## Li2CoN (space group Immm)
r2SCAN results
wavenumber of the lowest optical phonon at the Γ point: 258 cm⁻¹
ω_max(Γ) without LO-TO splitting: 901 cm⁻¹

## V3Sn (space group Pm-3n)
r2SCAN results
wavenumber of the lowest optical phonon at the Γ point: 99 cm⁻¹
ω_max(Γ) without LO-TO splitting: 252 cm⁻¹

## B2O3 (space group Cc)
r²SCAN+rVV10 results
wavenumber of the lowest optical phonon at the Γ point: 32 cm⁻¹
maximum zone-center phonon frequency with LO-TO splitting: 1568 cm⁻¹

## Hf3Ti2Co2Pd13 (space group P4/mmm)
r2SCAN results
wavenumber of the lowest optical phonon at the Γ point: 49 cm⁻¹
ω_max(Γ) without LO-TO splitting: 276 cm⁻¹

## Mn3Ga2Si4 (space group Cmcm)
r2SCAN results
wavenumber of the lowest optical phonon at the Γ point: 119 cm⁻¹
ω_max(Γ) without LO-TO splitting: 451 cm⁻¹

## YMo2N5 (space group Pmmn)
r2SCAN results
wavenumber of the lowest optical phonon at the Γ point: -163 cm⁻¹
ω_max(Γ) without LO-TO splitting: 982 cm⁻¹

## CaFeC2 (space group Amm2)
r2SCAN results
wavenumber of the lowest optical phonon at the Γ point: 212 cm⁻¹
ω_max(Γ) without LO-TO splitting: 1362 cm⁻¹

## TiVRu4Ge2 (space group R-3m)
r2SCAN results
wavenumber of the lowest optical phonon at the Γ point: 148 cm⁻¹
ω_max(Γ) without LO-TO splitting: 286 cm⁻¹